First-principles data

CdZnAsI in R3m, (11-20) surface, 6.6 Å film
functional: PBE
ionization energy: 5.31 eV

SnGeO4, (001) film, about 8 Å thick ({101} on the underlying tetragonal axes), with S for the outermost O
functional: PBEsol
ionization energy: 6.23 eV

Al2Ga2Te2SeS, sheet
functional: PBE+D3
remark: doubtful
ionization energy: 5.58 eV

MgTiO₃(001) surface in C2/m, 12.7 Å thick
functional: PBEsol
ionization energy: 6.57 eV

body-centered tetragonal ZnO(100) surface, 5.5 Å thick
functional: r²SCAN+D3(BJ)
ionization energy: 5.45 eV
observed: ZnO (P63mc): ionisation energy 7.3 eV (n-type, depends on adsorbed gases)

Rb₂Cs₂Se₃S₃(010) surface in Cm, 11.9 Å thick
functional: PBE
ionization energy: 4.44 eV

tetragonal AgI in P4/nmm, sheet, 2 layers
functional: PBE+D3(BJ)
ionization energy: 5.50 eV

Cs₂GeCl₆, (111) thin film, ca. 11 Å thick, outermost cesium exchanged for lithium
functional: PBE
ionization energy: 7.71 eV